Simulation summary

We ran r²SCAN+rVV10 on the (11-20) surface of SrNiF6 [R-3m] (10.7 Å film) and found that its calculated band-gap energy is 1.75 eV. When AlPdCoSc(110) surface [F-43m, #216] (8.7 Å thick) is calculated with PBEsol+DMFT, the calculated band-gap energy is 0.00 eV. When Zr6C2N(001) surface [P4_2/mnm, #136] (10.0 Å thick) is calculated with PBEsol, the calculated band-gap energy is 0.00 eV. We ran HSEsol on B2 AlY and found that its calculated band-gap energy is 0.00 eV. When a (10-10)-oriented slab of CuPt2SrSi2 (approximately 11 Å thick, indexed in the ordered unit cell, with Ni on the outermost Pt sites) is calculated with HSE12, the calculated band-gap energy is 0.00 eV. We ran HSE06 on the (110) surface of MgSc2Ir [P4/mmm] (4.4 Å film) and found that its calculated band-gap energy is 0.00 eV. When NiFeHfSi2 [I-4m2, #119] is calculated with HSE06, the calculated band-gap energy is 0.00 eV. When WRu2Ir [Cmcm] is calculated with HSE06, the calculated band-gap energy is 0.00 eV. We ran PBEsol on ZrGd2O5(001) surface [Cmcm, #63] (16.3 Å thick) and found that its calculated band-gap energy is 2.63 eV. When a (001)-oriented slab of Ga5Au2 (~10 Å thick, indexed on the ordered crystal's axes) is calculated with HSE06, the calculated band-gap energy is 0.00 eV. We ran HSE06 on AlNi2Ti2(100) surface [P4/mbm, #127] (6.7 Å thick) and found that its calculated band-gap energy is 0.00 eV. We ran r2SCAN on PtLu2 [Pnma, #62] and found that its calculated band-gap energy is 0.00 eV. When a (11-20) film of CuFeSb (about 8 Å thick, with Ag for the outermost Cu) is calculated with HSE06, the calculated band-gap energy is 0.00 eV. We ran HSE06+D3(BJ) on ReW3MoS9Te [Cm, #8] (remark: doubtful) and found that its calculated band-gap energy is 0.27 eV. We ran HSE12s on Mg2Si(311) surface [Fm-3m, #225] (17.2 Å thick) and found that its calculated band-gap energy is 0.29 eV. Experiment gives bulk Mg2Si (Fm-3m) a band gap of 0.79 eV. We ran PBEsol on Zr3Hf2C2N3(001) surface [I4/mmm, #139] (11.4 Å thick) and found that its calculated band-gap energy is 0.00 eV. When VTaMgO6 [Cm, #8] is calculated with DD-RSH-CAM, the calculated band-gap energy is 5.08 eV. We ran HSE06 on CdK2GeS4 [I-42m, #121] and found that its calculated band-gap energy is 3.82 eV. When ZnPdBaSb2 [P4/nmm, #129] is calculated with HSE03+SOC, the calculated band-gap energy is 0.00 eV. We ran HSE06 on CaRb2Cl2I2(100) surface [I4/mmm, #139] (10.6 Å thick) and found that its calculated band-gap energy is 4.76 eV. When Ga2Zn3Ag2(100) surface [C2/m, #12] (17.3 Å thick) is calculated with HSE06, the calculated band-gap energy is 0.00 eV. When Ta2TiGe2(100) surface [P4/mbm, #127] (13.4 Å thick) is calculated with HSEsol, the calculated band-gap energy is 0.00 eV. When SnNiBa [P2_13, #198] is calculated with HSE06, the calculated band-gap energy is 0.00 eV. When VB3(001) surface [C2/m, #12] (11.0 Å thick) is calculated with HSE06, the calculated band-gap energy is 0.00 eV. We ran optB86b-vdW on RhTi2 [I4/mmm, #139] and found that its calculated band-gap energy is 0.00 eV. As measured, RhTi2 (phase not stated) has a band gap of 0 eV (a metal, no gap). When a (010)-oriented slab of RhMo2Ta3 (~13 Å slab cut parallel to {110} of the cubic parent structure, with Mn occupying the outermost Mo sites) is calculated with HSE06, the calculated band-gap energy is 0.00 eV. When W6Ag [R-3] is calculated with HISS, the calculated band-gap energy is 0.00 eV. We ran GAM on a (11-20) film of PdNi (about 8 Å thick) and found that its calculated band-gap energy is 0.00 eV. We ran PBEsol on the (110) surface of TaCo2Ga [Fm-3m] (4.2 Å film) and found that its calculated band-gap energy is 0.00 eV. When ZrOS [P6_3mc, #186] is calculated with rev-vdW-DF2, the calculated band-gap energy is 1.52 eV. We ran r2SCAN on HfNbCSn [P-3m1, #164] and found that its calculated band-gap energy is 0.00 eV. We ran PBEsol+DMFT on Ni2SrBa3O8 [Amm2, #38] and found that its calculated band-gap energy is 0.00 eV.